{"formula": "ordered Sc0.5In0.5N", "sg": "C2/m, no. 12", "case": "+0.8% biaxial strain in the (001) plane", "xc": "DFT-PBE", "strain energy per atom [meV/atom]": 1.478, "⟨σ∥⟩ (tension positive) [GPa]": 2.534}
{"formula": "CaCoNiP2", "sg": "I-4m2, no. 119", "case": "+2.4% uniaxial strain along [001]", "xc": "CHGNet 0.3.0 (machine-learned potential)", "strain energy per atom [meV/atom]": 1.304, "stress along the uniaxial loading direction (positive for tension) [GPa]": 1.278}
{"formula": "Bi2SbAsSe3Te3", "case": "sheet, -1% biaxial strain in its plane", "xc": "PET-OMat-S (machine-learned potential)", "strain energy per atom [meV/atom]": 1.332, "mean normal membrane stress (tension positive) [N/m]": -0.705}
{"formula": "Hf2Ta3WC6", "sg": "C2", "case": "-2% uniaxial strain along [100]", "xc": "SevenNet-l3i5 (machine-learned potential)", "strain energy per atom [meV/atom]": 4.924, "stress along the uniaxial loading direction (positive for tension) [GPa]": -6.820}